With transition-state theory on rev-vdW-DF2//r²SCAN+rVV10, we obtain for the reaction Ru(C6H6)(chd·H)* + H2 → Ru(chd·H)(H2)* + C6H6 (with the co-reactant's H-H bond parted) on amorphous Si3N4 with 4.3 NH2 and 4.3 NH per nm², carrying the product of N-H* + Ru(C6H6)(chd) → N-Ru(C6H6)(chd·H)* (1.16 nm² cell, gas at 10 Pa) (remark: not checked against measurements; a lower path may exist; its edge-sharing tetrahedra may be unusually reactive; one patch of a glass that a learned potential made; the precursor's own reaction is doubtful; the slab has a lower form) a log10 of the net rate per site in s⁻¹ at 150 °C, ignoring competing reactions of -1.9, a log10 of the net rate per site in s⁻¹ at 250 °C, ignoring competing reactions of -1.0, a log10 of the net rate per site in s⁻¹ at 350 °C, ignoring competing reactions of -0.3 and a log10 of the net rate per site in s⁻¹ at 450 °C, ignoring competing reactions of 0.2.

Calculations on the reaction [C3H7O]* + Mo(CO)6 → [C3H7O]Mo(CO)5* + CO at a full inhibitor layer of isopropanol (bound by iPrOH → C3H7O* + ½ H2; 4.0 per nm²), less one molecule per cell, on bare W(110) (1.48 nm² cell, gas at 10 Pa) with transition-state theory on r²SCAN+rVV10 (remark: not checked against measurements; from a constrained structure, not a true saddle; other bonds change too; the top may be a constrained point on the way into the layer; with estimated vibrations) yield a log10 of the net rate per site in s⁻¹ at 150 °C, ignoring competing reactions of -5.5, a log10 of the net rate per site in s⁻¹ at 250 °C, ignoring competing reactions of -4.9 and a log10 of the net rate per site in s⁻¹ at 350 °C, ignoring competing reactions of -4.4.

Calculations on the reaction Mo(CO)6 → Mo(CO)5* + CO at a full inhibitor layer of benzotriazole (bound by benzotriazole + OH* → C6H4N3* + H2O; 3.6 per nm²), less one molecule per cell, on a-Al2O3 with a surface OH coverage of 7.2 per nm² (supercell area 1.11 nm², p_gas = 10 Pa) with transition-state theory on r²SCAN+rVV10 (remark: not checked against measurements; one patch of a glass that a learned potential made; the slab has a lower form; with estimated vibrations) yield a log10 of the net rate per site in s⁻¹ at 150 °C, ignoring competing reactions of -9.7, a log10 of the net rate per site in s⁻¹ at 250 °C, ignoring competing reactions of -8.0 and a log10 of the net rate per site in s⁻¹ at 350 °C, ignoring competing reactions of -6.8.

Calculations on the reaction SiMe2(NMe2)2 → SiMe2(NMe2)* + NMe2* (SiMe2(NMe2)2 = bis(dimethylamino)dimethylsilane) on Ru (0001), bare (supercell area 1.01 nm², p_gas = 10 Pa) with transition-state theory on optB88-vdW//r²SCAN+rVV10 (remark: r2SCAN+rVV10 missed its lab check on sticking probabilities; the product can fall back, so it assumes a further step that takes 1 s; with estimated vibrations) yield a log10 of the net rate per site in s⁻¹ at 150 °C, ignoring competing reactions of 2.0, a log10 of the net rate per site in s⁻¹ at 250 °C, ignoring competing reactions of 0.5, a log10 of the net rate per site in s⁻¹ at 350 °C, ignoring competing reactions of -2.3 and a log10 of the net rate per site in s⁻¹ at 450 °C, ignoring competing reactions of -4.4.

Calculations on the reaction SiH(NMe2)3 → Si(NMe2)3* + H* (SiH(NMe2)3 = tris(dimethylamino)silane) on bare Cu(111) (0.88 nm² cell, gas at 10 Pa) with transition-state theory on r²SCAN+rVV10 (remark: this method missed its lab check on sticking probabilities; assumes that the H is carried off) yield a log10 of the net rate per site in s⁻¹ at 150 °C, ignoring competing reactions of 4.3, a log10 of the net rate per site in s⁻¹ at 250 °C, ignoring competing reactions of 4.3, a log10 of the net rate per site in s⁻¹ at 350 °C, ignoring competing reactions of 4.2 and a log10 of the net rate per site in s⁻¹ at 450 °C, ignoring competing reactions of 4.1.

With transition-state theory on HSE06-D3(BJ)//r²SCAN+rVV10, we obtain for the reaction [C4H12NSi]* + Mo(cht)(CO)3 → [C4H12NSi]Mo(cht)(CO)2* + CO (Mo(cht)(CO)3 = tricarbonyl(cycloheptatriene)molybdenum) at a full inhibitor layer of bis(dimethylamino)dimethylsilane (bound by SiMe2(NMe2)2 + H* → SiC4H12N* + C2H7N; 2.1 per nm²), less one molecule per cell, on amorphous SiO2 with 4.1 OH per nm² (1.45 nm² cell, gas at 10 Pa) (remark: not checked against measurements; a lower path may exist; from a constrained structure, not a true saddle; one patch of a glass that a learned potential made; the constraint may raise the top; the reference layer relaxed to a lower form; the slab has a lower form; with estimated vibrations) a log10 of the net rate per site in s⁻¹ at 150 °C, ignoring competing reactions of -16.3, a log10 of the net rate per site in s⁻¹ at 250 °C, ignoring competing reactions of -13.5 and a log10 of the net rate per site in s⁻¹ at 350 °C, ignoring competing reactions of -11.6.

Calculations on the reaction O-H* + Hf(NEtMe)4 → O-Hf(NEtMe)3* + HNEtMe (Hf(NEtMe)4 = tetrakis(ethylmethylamido)hafnium) at a full inhibitor layer of (dimethylamino)trimethylsilane (bound by SiMe3(NMe2) + H* → SiC3H9* + C2H7N; 2.5 per nm²), less one molecule per cell, on a-HfO2 with a surface OH coverage of 6.7 per nm² (supercell area 1.19 nm², p_gas = 10 Pa) with transition-state theory on optB88-vdW//r²SCAN+rVV10 (remark: not checked against measurements; crowded by its periodic images; one patch of a glass that a learned potential made; the top may be a constrained point on the way into the layer; with estimated vibrations) yield a log10 of the net rate per site in s⁻¹ at 150 °C, ignoring competing reactions of -1.1, a log10 of the net rate per site in s⁻¹ at 250 °C, ignoring competing reactions of -1.7 and a log10 of the net rate per site in s⁻¹ at 350 °C, ignoring competing reactions of -2.8.

Calculations on the reaction benzaldehyde → C7H5O* + H* (by C-H scission, on the surface's metal atoms) on clean (100) surface of TiN (supercell area 1.16 nm², p_gas = 10 Pa) with transition-state theory on optB88-vdW//r²SCAN+rVV10 (remark: r2SCAN+rVV10 missed its lab check on sticking probabilities; assumes that the H is carried off; the product is barely a minimum) yield a log10 of the net rate per site in s⁻¹ at 150 °C, ignoring competing reactions of -7.1, a log10 of the net rate per site in s⁻¹ at 250 °C, ignoring competing reactions of -3.2, a log10 of the net rate per site in s⁻¹ at 350 °C, ignoring competing reactions of -0.5 and a log10 of the net rate per site in s⁻¹ at 450 °C, ignoring competing reactions of 0.7.